2H-aluminum nitride, Mo_Al, spin magnetic moments of 4 and 5 μB in charge states -1 and -2, respectively
functional: HSE
remark: such energies were too low in their lab check
vertical optical ionization energy, electron to the conduction band, initial charge state -2: 1.41 eV
vertical PL energy, valence band hole captured by the defect at q = -2: 4.18 eV

B interstitial near the SiO2/Si3N4 interface, 1.1 Å into the amorphous Si3N4 from interface 2, bonded to 1 N + 2 O at charge +3, bonded to 1 N + 1 O + 1 Si at charge -1
functional: HSE
remark: one site in one model; includes a wider rearrangement of the stack; its rebonding leaves an atom further out short of a bond; the defect moves or rebonds away from this site; this method missed its lab check
U_eff (q = +2): -1.25 eV
U_eff (q = +1): 2.29 eV

ZrB2 (P6/mmm), added Co atom, having taken the site of one B, which it pushed off
functional: r²SCAN
magnetic moment on the Co atom: 0 μB
relaxation volume ΔV_rel: 20.6 Å^3
shortest cobalt-boron distance: 1.93 angstrom

MoO2I2* → MoO2I* + I* on Mo(110) already carrying 14.3 × 10¹⁴ Zn adatoms/cm², 1.12 nm² of surface per periodic cell
functional: harmonic transition-state theory on RPBE//rev-vdW-DF2
remark: an adsorbed state may be short-lived; it may split as it lands; may be too fast, as any rise to the separated fragments isn't counted
log10 of the forward rate coefficient in s⁻¹ at 200 °C: 12.6
log10 of the forward rate coefficient in s⁻¹ at 300 °C: 12.6
log10 of the forward rate coefficient in s⁻¹ at 400 °C: 12.5